DFT results

Within LDA, In₃PAs₂ (Imm2, #44) is found to have a total energy with respect to the C2 configuration with 50% unlike-atom pairs of 0.075 meV/atom.
Mg₂Cd₂ZnHgTe₆ (P1, #1) (C2 ordering, 75% unlike pairs) was studied in r2SCAN+D4 (remark: doubtful: it includes the strain energy of another functional's geometry), where its total energy with respect to the C2 configuration with 50% unlike-atom pairs equals 0.953 meV/atom.
Within PBE, Cu₂Ga₂S₃Se (C2, #5) (C2 ordering, 42% unlike pairs) (remark: doubtful: it includes the strain energy of another functional's geometry) is found to have a total energy with respect to the C2 configuration with 50% unlike-atom pairs of 3.333 meV/atom.